Compound; Symmetry; Case; Theory; Remark; Result
a shorted capacitor of wurtzite GaN (0001) between W-ended WN(0001) electrodes; -; 8 cation planes thick, NiAs-type WN strained to fit the film, single domain; PBEsol in Quantum ESPRESSO on r²SCAN+rVV10 geometries; "not checked against measurements; an interface reacted; carriers spilled into the film in r2SCAN+rVV10, so barriers and fields reflect a pinned band edge, not the interface"; out-of-plane electric field in the film (negative if it opposes the polarization) 2.9 MV/cm
α-cristobalite SiO₂(101) surface with 4.9 single silanols/nm²; -; "etch step (*NH)2(*O)SiF + HF(g) + NH3(g) → (*NH)2SiF2 + *OH + NH3(g) (HF breaking the Si-O back bond, with NH3 as the proton's relay; NH in place of two of the site's O neighbours), 1.63 nm² supercell"; HSE06-D3(BJ)//r²SCAN+rVV10 with a ωB97M-V cluster correction; not checked against measurements; reaction energy (from the separated reactants to the separated products) 0.06 eV
m-ZrO₂; -; Nb–Y defect pair (Nb_Zr–Y_Zr), charge -1, spin 1/2, about C1 symmetry, nucleus: Nb with 7 O at 2.01 to 2.28 Å, part of the defect and with the most spin; DD-PBE0 on HSE06 geometries; "transition-metal guests' couplings missed their lab check; much of the isotropic part may be the PAW potential's error; the PAW potential put a test molecule's isotropic part far off; the orbital term is left out, and may be large"; isotropic ⁹³Nb hyperfine coupling a -234 MHz
rutile GeO₂; #136; Ge-site As (As_Ge), charge 0, spin 1/2, about D2h symmetry, nucleus: Ge with 6 O at 1.86 to 1.91 Å, 3.45 Å from the atom with the most spin, mean of 4 alike; HSE; this charge is never the stable one; "quadrupole coupling eQVzz/h of ⁷³Ge 19.0 MHz; field-gradient asymmetry η 0.64; net spin on the atom (in its Voronoi cell) 0.005 electrons; net s spin on the atom (in its PAW sphere) 0.005 electrons; net p spin on the atom (in its PAW sphere) 0.001 electrons; net d spin on the atom (in its PAW sphere) 0.001 electrons"
bixbyite In₂O₃; #206; In-site Tc (Tc_In), charge +3, spin 1/2, on the In site with 6 O at a mean 2.19 Å, about C2 symmetry, nucleus: O with 1 Tc at 1.85 Å and 3 In at 2.34 to 2.42 Å, 1.85 Å from the atom with the most spin, mean of 2 alike; HSE; -; net p spin on the atom (in its PAW sphere) 0.056 electrons
bare AlN (10-10) substrate; -; "Si atom (in Cl3Si; bonded to 3 Cl, and to Al of the surface) of the adsorbed product of the step Si2Cl6 → SiCl3* + SiCl3* (SiCl3 = trichlorosilyl), surface concentration Γ = 1.08 nm⁻²"; r²SCAN+rVV10; the product may have lower forms; "shortest bond length Si-Cl 2.07 Å; longest bond length Si-Cl 2.24 Å; bond length Si-Al (to the surface) 2.69 Å; height above the adsorbate-free surface's top heavy atom 2.5 Å"
amorphous phase of In-Ga-Zn-O with 1:1:4 cation stoichiometry; -; "Zn atom (neighbours O at 2.07, 2.10, 2.13 and 2.27 Å; H at 1.67 Å; nearest metal In at 2.80 Å; 1.67 Å from the defect) at an O vacancy with one H 4.2 Å away (charge -1; as H on metal; the missing O was bonded to 1 In and 3 Zn; the metals nearest to the vacant site are Ga at 1.5 Å, In at 1.8 Å, Zn at 2.5 Å, Zn at 2.6 Å and Zn at 3.3 Å)"; r²SCAN; "not checked against measurements; a learned potential made the glass; metals trap two of the electrons, and in HSE06 such forms are almost never as stable as charge +1; without the cell's charged background, about 0.2 eV higher per unit of positive charge; with the core hole its sign may differ"; "initial-state Zn 1s binding-energy shift (relative to its element's mean in the defect-free film) 0.54 eV; initial-state Zn 1s binding-energy shift (relative to the same atom without the defect) 0.55 eV"
amorphous Al₂O₃ on an amorphous In₃GaZn₂O₈ substrate; -; "In atom (bonded to 4 O at 2.06 to 2.22 Å and 1 N at 2.16 Å; bonded to the added N; 6.4 Å into the amorphous In3GaZn2O8 from the interface) at an O vacancy with added N (charge -1; 6.8 Å into the amorphous In3GaZn2O8 from the interface) in a stack"; PBEsol ΔSCF on HSE06 geometries; "atoms' shifts narrowly missed their lab check; one small model of the interface; includes a wider rearrangement of the stack"; "core-level In 3d binding-energy shift (relative to the same atom without the defect) -0.22 eV; initial-state part of the In 3d shift (relative to the same atom without the defect) -0.11 eV; final-state (screening) part of the In 3d shift (relative to the same atom without the defect) -0.11 eV"
amorphous phase of In-Ga-Zn-O with 1:2:1 cation stoichiometry; -; "O atom (bonded to 2 In and 1 Ga; 2.62 Å from the defect) at an O vacancy with one H 3.9 Å away (charge -1; as H on metal; the missing O was bonded to 1 In, 2 Ga and 1 Zn; the metals nearest to the vacant site are Ga at 1.8 Å, In at 2.0 Å, In at 2.2 Å, Zn at 2.5 Å and In at 3.2 Å)"; r²SCAN; "such values missed their lab check; a learned potential made the glass; the structure isn't a minimum in HSE06; metals trap two of the electrons, and in HSE06 such forms are almost never as stable as charge +1"; "quadrupole coupling C_Q of ¹⁷O 4.67 MHz; field-gradient asymmetry η 0.12"
HfZrO4; Pc; La on Zr's site next to Ta on Hf's site, an ordered alloy, in its lowest form at each charge; HSE; not checked against measurements; "transition level above valence band (0/-1) 4.81 eV; pressure coefficient of the transition level's height above the valence band (0/-1) 11 meV/GPa; pressure coefficient of the transition level's depth below the conduction band (0/-1) 0 meV/GPa"
the reaction Al(N(CH3)2)(iPr-amd)* → Al(N(CH3)2)* + iPr-amd* on Al-terminated Ni2Al3(10-11); -; iPr-amd: N,N'-diisopropylacetamidinate; rev-vdW-DF2; this method puts whole depositions too far uphill; reaction energy (each species adsorbed separately) -0.20 eV
bare Al(111); -; ordered monolayer of the carboxylic acid C3H6O2 (R-COOH → RCOO* + ½ H2, R = ethyl); optB88-vdW on rev-vdW-DF2 geometries; "not checked against measurements; a thicker slab binds a little more weakly; a small difference, which magnifies errors"; "reaction energy per added molecule (on going from 3.63 to 4.15 per nm², negative if favourable) -2.5 eV; reaction energy per added molecule (on going from 4.15 to 4.84 per nm², negative if favourable) -2.3 eV"
gaseous Ti2(C8H14NO2)2(OiPr)6 in the saturated vapor over solid Ti2(C8H14NO2)2(OiPr)6 (C8H14NO2 has SMILES COCCN=C(C)C=C(C)[O-]); -; molecular crystal, space group P-1, 1 formula unit per primitive cell, hypothetical packing copied from the Zr analogue; rev-vdW-DF2; "this method missed its lab check on differences between like compounds; melting and decomposition are ignored; this method overstates metal-organics' vapor pressures, on average over tenfold; a very soft mode may overstate the entropy and pressure; this functional's sublimation energies depend on the pseudopotentials"; mole fraction (at the temperature where the vapor pressure is 1 Torr) 3.2e-10
2H-WS₂; -; Mo–H defect pair (Mo_W–Hᵢ), 2H polytype, at the measured lattice, charge 0, Cs symmetry, local vibrational mode: the highest of 4, mainly a stretch of S-H; r²SCAN; rough, as the stretch pulls hard on its neighbours; "harmonic wavenumber 2026 cm-1; harmonic wavenumber (D in place of the defect's H) 1450 cm-1; harmonic wavenumber (³⁴S in place of ³²S at an S 1.40 Å from the defect's H) 2025 cm-1"
Mo segregant at the N-terminated Cu(111)/TiN(111) coincidence interface; -; most stable site, solute coverage 1 atom per 0.66 nm², 4:3 coincidence cell, 30° rotation, TiN strained -2.4% and -2.4%; r²SCAN; "an idealized interface, with no sites tried inside the TiN; the two sides sheared, so it depends on the coverage"; "shortest Mo-N distance from the solute 1.99 Å; shortest Mo-Cu distance from the solute 2.57 Å; Bader charge of the Mo solute 1.28 e; Hirshfeld magnetic moment of the Mo solute 0.00 μB; Voronoi volume of the Mo solute 11.1 Å³"
beta-Ga₂O₃; #12; Al–Fe defect pair (Al_Ga–Fe_Ga), charge 0, spin 5/2, on the Ga site with 6 O at a mean 2.00 Å and the Ga site with 6 O at a mean 2.00 Å, about C1 symmetry, nucleus: Fe with 6 O at 1.96 to 2.14 Å, part of the defect and with the most spin; HSE; "transition-metal guests' couplings missed their lab check; the orbital term is left out, and may be large"; "principal ⁵⁷Fe hyperfine value (smallest in size) -20.5 MHz; principal ⁵⁷Fe hyperfine value (middle in size) -20.8 MHz; principal ⁵⁷Fe hyperfine value (largest in size) -20.8 MHz; core-polarization part of the isotropic ⁵⁷Fe hyperfine coupling -30.0 MHz"
amorphous InGaZnO₄; -; "Zn atom (bonded to 4 O; 2.86 Å from the defect) at an O vacancy (charge +2; the missing O was bonded to 2 Ga and 1 Zn; nearest metals Zn at 2.1 Å, Ga at 2.4 Å, Zn at 2.9 Å, Ga at 2.9 Å and In at 3.1 Å)"; r²SCAN; "such values missed their lab check; a learned potential made the glass"; "quadrupole coupling C_Q of ⁶⁷Zn -14.7 MHz; field-gradient asymmetry η 0.39"
the gas-phase protolysis Mo(N(CH3)2)4 + (CH3)3CNH2 → Mo((CH3)3CNH)(N(CH3)2)3 + HN(CH3)2; -; -; transition-state theory with Eckart tunneling on ωB97M-V//ωB97X-D3(BJ); "this method missed its lab check on rates; part of the path wasn't followed, so the barrier may be higher"; "log10 of the rate constant in cm³ molecule⁻¹ s⁻¹ (100 °C, high-pressure limit) -26.5; log10 of the rate constant in cm³ molecule⁻¹ s⁻¹ (200 °C, high-pressure limit) -24.3; log10 of the rate constant in cm³ molecule⁻¹ s⁻¹ (300 °C, high-pressure limit) -22.7; log10 of the rate constant in cm³ molecule⁻¹ s⁻¹ (400 °C, high-pressure limit) -21.6"
reaction Zr(CH3)2Cp2* + H* → Zr(CH3)Cp2* + CH4* on Al-terminated D023-ZrAl3(110); -; -; harmonic transition-state theory on optB88-vdW//rev-vdW-DF2; "the same calculation in rev-vdW-DF2 missed its lab check on barriers; the barrier may be far too high, as the path may not begin at the reactant's lowest pose"; "log10 of the forward rate constant in s⁻¹ (200 °C, per site at unit coverages) 3.9; log10 of the forward rate constant in s⁻¹ (300 °C, per site at unit coverages) 5.4; log10 of the forward rate constant in s⁻¹ (400 °C, per site at unit coverages) 6.5; log10 of the backward rate constant in s⁻¹ (300 °C, per site at unit coverages) -4.1"
amorphous In-Zn mixed oxide with a molar In-to-Zn ratio of 5:1; -; "In atom (bonded to 5 O; 3.63 Å from the defect) at an O vacancy holding two H (charge 0; as two H on metals; the missing O was bonded to 3 In; nearest metals In at 2.0 Å, In at 2.3 Å, In at 2.5 Å, Zn at 2.9 Å and In at 3.4 Å)"; LAK on r²SCAN geometries; "such values missed their lab check, which had only other elements; a learned potential made the glass"; quadrupole coupling C_Q of ¹¹⁵In -110 MHz
CH3CH2CH3 adsorbed on Al-terminated NiAl(100); -; -; r²SCAN+rVV10//rev-vdW-DF2; the same calculation in rev-vdW-DF2 missed its lab check on binding energies; "harmonic free energy of adsorption at 10 Pa (200 °C) 0.77 eV; harmonic free energy of adsorption at 10 Pa (300 °C) 0.98 eV; harmonic free energy of adsorption at 10 Pa (400 °C) 1.18 eV"
amorphous In-Ga-Zn oxide (In:Ga:Zn = 3:1:1); -; "O atom (bonded to 3 In and 1 Zn; 3.85 Å from the defect) at interstitial H (charge +1; as a hydroxyl; nearest metals In at 2.3 Å, In at 2.6 Å, In at 2.7 Å, In at 2.9 Å and In at 3.3 Å)"; r²SCAN; "not checked against measurements; a learned potential made the glass; includes a lasting rearrangement of the glass; without the cell's charged background, about 0.2 eV higher per unit of positive charge; with the core hole its sign may differ"; "initial-state O 1s binding-energy shift (relative to its element's mean in the defect-free film) 0.38 eV; initial-state O 1s binding-energy shift (relative to the same atom without the defect) -0.03 eV"
H interstitial near the o-Hf₀.₅Zr₀.₅O₂(100)/a-Al₂O₃ interface; -; 0.9 Å into the orthorhombic Hf0.5Zr0.5O2 from interface 2, bonded to 1 O at charge +1, bonded to 1 Al + 1 Hf + 1 Zr at charge -1; HSE; "one site in one model; shallow levels aren't counted"; "stable charge with the Fermi level at the VBM of orthorhombic Hf0.5Zr0.5O2 1 e; stable charge with the Fermi level at the CBM of orthorhombic Hf0.5Zr0.5O2 -1 e"
PH₃ adsorbed on the clean Re(0001) surface; -; 0.95 intact molecules per nm²; r²SCAN+rVV10; at best metastable, as a reacted form is lower in r2SCAN+rVV10; "deformation energy of the surface 0.09 eV; deformation energy of the adsorbate 0.03 eV; interaction energy of the deformed adsorbate and surface -1.81 eV; nonlocal dispersion term of the adsorption energy -0.25 eV; zero-point energy change on adsorption 0.09 eV; highest harmonic wavenumber of the adsorbate 2387 cm-1"
aqueous conversion of [Ge(C7H4O3)(OH)3]⁻ (trigonal bipyramidal, singlet, ligand bound by 1 carboxyl O and 1 phenolic O) to [Ge(C7H5O3)(OH)4]⁻ (trigonal bipyramidal, singlet, ligand bound by 1 carboxyl O, protonated at phenolic O); -; "balanced by liquid water; ligand, in any protonation state: salicylate"; ωB97M-V/SMD//B3LYP-D4 with no outer waters; not checked against measurements; standard Gibbs energy change at 25 °C 2.1 kJ/mol
amorphous phase of In-Ga-Zn-O with 2:1:1 cation stoichiometry; -; "In atom (bonded to 5 O; 3.00 Å from the defect) at an O vacancy (charge 0; the missing O was bonded to 1 In and 2 Ga; nearest metals Ga at 1.1 Å, Ga at 1.7 Å, In at 2.6 Å, In at 3.0 Å and Zn at 3.3 Å)"; HSE06 on r²SCAN geometries; "such values missed their lab check, which had only other elements; a learned potential made the glass"; quadrupole coupling C_Q of ¹¹⁵In -198 MHz
MoCl₅* → MoCl₄* + Cl* on Mo(321) with 7.2 × 10¹⁴ Cl atoms/cm² present beforehand; -; 1.11 nm² surface supercell; harmonic transition-state theory on optB88-vdW//rev-vdW-DF2; "the same calculation in rev-vdW-DF2 missed its lab check on clean surfaces' barriers; the layer rearranges into a higher form than its reference, and a lower one may exist; an adsorbed state may be short-lived; it may split as it lands; the barrier may be too high, as the path starts above the reactants' lowest state; no saddle was found on the path"; log10 of the backward rate constant in s⁻¹ (300 °C, per site at unit coverages) -6.6
the aqueous conversion of [Ag(C10H12N2O8)(H2O)]³⁻ (roughly trigonal bipyramidal, singlet, ligand bound by 2 amine N and 2 carboxyl O) to [Ag(C10H12N2O8)]³⁻ (trigonal prismatic, singlet, ligand bound by 2 amine N and 4 carboxyl O); -; "balanced by liquid water; ligand, in any protonation state: ethylenediaminetetraacetate"; LC-ωPBE-D3(BJ)/SMD//B3LYP-D4 with no outer waters; not checked against measurements; standard Gibbs energy change at 25 °C -10.1 kJ/mol
(0001) face of beta-Si₃N₄ carrying 6.0 NH₂ sites and 6.0 NH sites per nm²; -; "band of the N-H stretch of hydrogen-bonded NH bonded to two Si (the lower in wavenumber of 2 such; one mode per cell) at the reacting site after the step N-H* + SiCl4 → N-SiCl3* + HCl, 1.5 nm² supercell"; r²SCAN+rVV10; "such values missed their lab check in r2SCAN+rVV10; the product may have lower forms"; "harmonic wavenumber 2987 cm-1; harmonic wavenumber with D in place of H 2186 cm-1"
Ge DB (Si3≡Ge•) near the relaxed-Si₀.₇₅Ge₀.₂₅(001)/SiO₂ interface; -; 0.5 Å into the Si0.75Ge0.25 from interface 2, total charge 0, reaction: Ge• + H2O → Ge-OH + H; RPBE + transition-state theory with a kT/h prefactor; "one path at one site in one model; the released atom ends up bonded, not free; an end point may not be fully relaxed; the products have a lower arrangement; not checked against measurements"; "log10 of the zero-point-corrected reverse rate per second (at 125 °C) 7.7; log10 of the zero-point-corrected reverse rate per second (at 400 °C) 10.1"
Br-substituted H/4H-SiC(000-1) (one H atop each outermost C, 6.1 H per nm² replaced); -; reaction H(surface) + 1/2 Br2(g) → Br(surface) + 1/2 H2(g), surface unit cell of 0.98 nm²; rev-vdW-DF2//r²SCAN+rVV10; "r2SCAN+rVV10 missed its lab check on metals; on the hexagonally stacked one of this polytype's two terraces"; mean reaction energy (from zero up to this coverage) 0.26 eV
HfSiO4; I41/amd; Co on Hf's site, charge -2, spin 3/2, about Cs symmetry, nucleus: Co with 6 O at 2.05 to 2.33 Å, part of the defect and with the most spin; r²SCAN on HSE06 geometries; -; net spin on the atom (in its Voronoi cell) 2.761 electrons